| formula | space group | system | functional | EA [eV] |
|---|---|---|---|---|
| ordered Sn₀.₂₅Ge₀.₇₅S₀.₅Se₀.₅ | R3m, No. 160 | (112̄0) facet, 9.8 Å slab | LDA | 4.17 |
| Br6 Ge1 Sc1 Tl1 | P312, No. 149 | (112̄0) facet, 10.5 Å slab | HISS+SOC | 3.27 |
| Au1 Ba2 P1 | Fm3̄m, No. 225 | (110) facet, 8.3 Å slab | HSE03 | 2.50 |
| Ga1 Rh1 Se3 | P2₁/m, No. 11 | isolated sheet, number of layers: 1 | LDA | 4.96 |